Simulation summary

## monoclinic HfO<sub>2</sub>, As<sub>Hf</sub>, overall spin moment 1 μB when the defect charge is 0, 0 μB when it is -1
DD-r2SCAN results
remark: one charge is never the lowest (negative U); such values missed their lab check
relaxation energy (charge 0, from the geometry of charge -1): 1.04 eV
Huang Rhys factor (charge 0, from the geometry of charge -1): 24
effective phonon energy (charge 0, along the 0/-1 configuration coordinate): 36 meV
relaxation energy (charge -1, from the geometry of charge 0): 1.31 eV
Huang Rhys factor (charge -1, from the geometry of charge 0): 31
effective phonon energy (charge -1, along the 0/-1 configuration coordinate): 38 meV